First-principles data

Cs4ZnHgCl8 (Pm) | PBEsol | computed direct band gap 3.114 eV
Mn$_2$Cu$_3$ (I4/mmm), -0.5% [100] uniaxial strain | MACE-MPA-0 (machine-learned potential) | energy relative to the unstrained structure 0.006 meV/atom | σ$_{uniaxial}$ (tensile > 0) -0.031 GPa
Mn2CoNiSb2 (R3m), -1.6% biaxial strain in the (11-20) plane | PBE | length of lattice vector a 4.100 Å | lattice parameter c 20.03 Å | mass per unit volume 7.932 g/cm³ | average nearest-neighbor distance ⟨d$_{NN}$⟩ 2.492 Å | distance from nickel to the closest atom in its first coordination shell 2.508 Å | longest Ni bond length in the first coordination shell 2.543 Å
ordered Na$_3$CrO$_4$Br$_{0.5}$Cl$_{0.5}$ (P4mm) | PET-OMat-S (machine-learned potential) | B$_0$ 31 GPa
tetragonal bismuth oxyiodide (P4/nmm) | WC | computed direct band gap 1.772 eV; vs measured: smallest direct gap 1.94 eV (298 K, optical absorption)
ordered Si$_{0.5}$Ge$_{0.5}$ (Pmma) | HSE06@PBE | computed energy band gap 0.88 eV; vs measured: Si0.5Ge0.5 (alloy, amorphous): optical gap 1.43 eV (film, hydrogenated a-Si,Ge:H, about 50 at.% Ge, magnetron sputtered, Tauc plot)
VTaC$_2$ (P4/mmm) | LDA | E$_f$ -0.53 eV per atom
CsSnI2Br (Imma), Imma order | r2SCAN | E$_f$ -1.28 eV per atom